Q: What does DFT-PBEsol give for rhombohedral Li$_{2}$NbOsO$_{6}$ [R$\bar{3}$]?
A: The net spin moment is 0.18 Bohr magnetons per atom.

Q: What does DFT-r2SCAN give for cubic YScFe$_{4}$ [F$\bar{4}$3m]?
A: The net spin moment is 1.10 Bohr magnetons per atom.

Task: estimate the PBE+D3(BJ) result for trigonal MoVS$_{2}$Se$_{2}$ [P3m1] (+1.5% biaxial strain in the (0001) plane).
Answer: net spin moment 0.13 Bohr magnetons per atom

Q: What does DFT-r2SCAN give for trigonal Sr$_{3}$MnTa$_{2}$O$_{9}$ [P$\bar{3}$m1]?
A: The net spin moment is 0.33 Bohr magnetons per atom.

Task: estimate the DFT-PBE result for trigonal NbV$_{2}$O$_{6}$ [P$\bar{3}$m1] (on the lattice of NbZr2O6).
Answer: net spin moment 0.33 Bohr magnetons per atom

Task: estimate the DFT-PBEsol result for orthorhombic MnPd$_{2}$Ni [Pmm2] (+1.8% shear strain between [100] and [010]).
Answer: net spin moment 1.16 Bohr magnetons per atom

Task: estimate the DFT-PBE result for VMn2Si2P10 [C2/c].
Answer: net spin moment 0.12 Bohr magnetons per atom

Task: estimate the DFT-PBEsol result for monoclinic MnFe$_{2}$Pd$_{3}$Ni$_{6}$ [Pm] (+1.5% uniaxial strain along [001]).
Answer: net spin moment 1.19 Bohr magnetons per atom

Task: estimate the PBE+U result for tetragonal Rb$_{4}$CuNiF$_{8}$ [I4/mcm].
Answer: net spin moment 0.21 Bohr magnetons per atom

Task: estimate the PBE+U result for Sr2BiCrO5 [Ima2].
Answer: net spin moment 0.33 Bohr magnetons per atom

Task: estimate the DFT-PBEsol result for Fe5CoNi4 [P2/m] (+1% biaxial strain in the (001) plane, other dimensions held).
Answer: net spin moment 1.66 Bohr magnetons per atom

Q: What does PBE+U give for orthorhombic GdNi$_{8}$P$_{5}$ [Pmmn]?
A: The net spin moment is 0.51 Bohr magnetons per atom.